{"compound": "unsupported (001) nanosheet comprising 12 cationic layers of orthorhombic Pca21-ZrO2", "system": "polar axis c, with 2 H2O taken up on each face and 1 × (H⁺ taken off on the positive face and H⁺ added on the negative face) per 27 Å² cell", "method": "PBEsol on r²SCAN+rVV10 geometries", "remark": "not checked against measurements; rough, as the bare film leaves this phase", "cumulative H2O adsorption energy per cell on the initially bare film (negative if energetically favoured) [eV]": -5.878}
{"compound": "unsupported (001) nanosheet comprising 4 cationic layers of orthorhombic Pca21-Hf0.5Zr0.5O2", "system": "polar axis c, Hf and Zr in alternate planes, with 2 × (O replaced by 2 F) on each face per 26 Å² cell, faces named by its polarization as cut", "method": "r²SCAN on r²SCAN+rVV10 geometries", "remark": "not checked against measurements; the film left that phase as it relaxed, and what it became depends on the search; rough, as the bare film leaves this phase", "substitution energy per O replaced with 2 F, relative to the clean slab, with HF as reactant and H2O as by-product (negative if exothermic) [eV]": -2.565}
{"compound": "unsupported (101) nanosheet comprising 8 cationic layers of orthorhombic Pca21-HfO2", "system": "polar axis c, in-plane lattice relaxed, with areas as cut, with 1 × (OH⁻ added on the positive face and H⁺ added on the negative face) per 36 Å² cell", "method": "LDA on r²SCAN+rVV10 geometries", "remark": "not checked against measurements; rough, as the bare film leaves this phase", "E(products) − E(reactants) per pair of charges put on the faces when the bare slab takes up H2O [eV]": -0.351}
{"compound": "free-standing (100)-cut membrane of rutile-structured TiO2 (P42/mnm) comprising 6 cationic layers", "system": "2×2 cell, with 3 NH3 taken up on each face per 54 Å² cell", "method": "r²SCAN+rVV10", "ΔE_ads per NH3 vs. the bare slab (exothermic if negative) [eV]": -1.170}
{"compound": "unsupported w-ZnO(0001) film (P6_3mc, 2 cation layers)", "system": "2×2 cell, with 2 × (F⁻ added on the positive face and H⁺ added on the negative face) per 36 Å² cell", "method": "r²SCAN+rVV10", "remark": "not checked against measurements; rough, as the bare film leaves this phase", "E(products) − E(reactants) per pair of charges put on the faces when the bare slab takes up HF [eV]": -1.211}